LuOs3B2 (P6/mmm), Ru substituting for Os, 1 in 18 / DFT (PBE) / density of states within about 0.4 eV of the Fermi level 0.577 states/eV per atom
hexagonal WSi₂ (0001) (P6₂22), film thickness 4.4 Å / DFT (PBEsol) / surface energy 2.3 J/m2
rhombohedral BiFeO3 (R3c), Zr substituting for Bi, 1 in 6 / DFT (PBEsol) / lattice constant a 5.506 Å / lattice constant c 13.70 Å / mean distance from the doped site to its 6 nearest neighbours 2.133 Å / change in volume per atom -0.960 %
GeBi2Te4, I substituting for Te (3-fold site) in a sheet, 1 in 16 / PET-OMat-S (machine-learned potential) / substitution energy -0.1 eV
zinc-blende CdS / DFT (LDA) / theoretical band gap 1.2 eV; vs experiment: band gap = 2.42 eV (sphalerite, 298 K)
Ga₆AlInP₈ (Pm) / DFT (PBE) / energy of mixing from Ga3AlP4 and Ga3InP4 in the R3m structure -1.379 meV/atom
Ni (Fm3̄m) / DFT (PBEsol) / lattice constant a 3.462 Å; vs experiment: a = 3.524 Å (powder, standard reference value, from (222) reflection, X-ray diffraction)
MnNbP₂ (P3̄m1) / DFT (PBE) / density of states within about 0.2 eV of the Fermi level 0.577 states/eV per atom / mean Fermi velocity 3.108 10⁵ m/s / spin polarisation near the Fermi level -13.72 % / largest spin moment on one atom 2.043 μB
SrSn₃ (Pm3̄m) / WC / energy of formation -0.5 eV/atom
Cs2HF (R-3m), (11-20) surface, 4.3 Å film / DFT (PBEsol) / distance between the film's outermost nuclei 2.131 Å / shortest distance between two atoms 2.719 Å
CaGe₂ (P3̄m1), point defect Na(Ca), site fraction 1/9 / DFT (LDA) (remark: doubtful) / substitution energy 1.1 eV
B31 NiSi (001), film thickness 8.4 Å / DFT (PBEsol) / density of states within about 0.2 eV of the Fermi level 0.527 states/eV per atom
ordered InP₀.₅As₀.₅ (P3m1) / HSE06@PBE / theoretical band gap 0.7 eV
BP (Fmm2), isolated sheet, 1L / rev-vdW-DF2 / mean distance to the nearest neighbour 1.855 Å / height between the outermost atoms 0.000 Å / lattice constant a 3.213 Å
ordered In₀.₅Al₁.₅O₃ (R3) / DFT (PBE) / mean electronic relative permittivity 3.707
VGeO₄ (010) (Cmmm), film thickness 12.9 Å / DFT (PBE) / surface energy 0.3 J/m2
ferroelectric LiNbO3 (R3c), (11-20) surface, 10.3 Å film / DFT (PBE) / electron affinity 3.9 eV; vs experiment: LiNbO3 (R3c): electron affinity = 1.5 eV
ordered W₀.₅Mo₀.₅S₂, isolated sheet, at an in-plane biaxial strain of +1% / HSE06@PBE / theoretical widest gap near the Fermi level 2.266 eV / theoretical gap between filled and empty levels 2.266 eV
GaP (R-3m), neutral Li interstitial, 28-atom cell, Ga-rich / DFT (r2SCAN) (remark: doubtful: it includes the strain energy of another functional's geometry) / defect formation energy 0.5 eV
Rh (311) (Fm3̄m), film thickness 8.0 Å / DFT (PBE) (remark: doubtful: it includes the strain energy of another functional's geometry) / surface energy 2.6 J/m2
Na₂Li₄CdCl₈ (I4/mmm), point defect Cd(Na)×, relative to the pure elements, supercell of 30 atoms / PBE+D3 (remark: doubtful: it includes the strain energy of another functional's geometry) / defect formation energy 3.7 eV
AlBN₂ (R3m), point defect O(N) (site 4 of 4), site fraction 1/16 / DFT (PBE) / lattice constant a 3.006 Å / lattice constant c 27.20 Å / mean distance from the doped site to its 4 nearest neighbours 2.076 Å / change in volume per atom 7.692 %
MnSb (112̄0) (P6₃/mmc), film thickness 8.0 Å / DFT (r2SCAN) / surface energy 0.9 J/m2
Heusler ScAu₂In (110), film thickness 9.5 Å / DFT (PBEsol) / work function 4.2 eV